First-principles data

monoclinic ZrO2 (P21/c), defect pair of Si substituting for Zr and Ta substituting for Zr, in its lowest form at each charge
functional: HSE06
remark: not checked against measurements
defect relaxation volume in charge state -1 at E_F = E_VBM: 3.0 Å3
V_rel (q = -1, E_F = CBM): 3.6 Å3
rate of change of the formation energy with equibiaxial tensile strain in (001), charge -1, Fermi level at the top of the valence band: 19 meV/%
formation energy change per unit tensile strain under [100] uniaxial stress, q = -1, E_F at the valence band maximum: -100 meV/%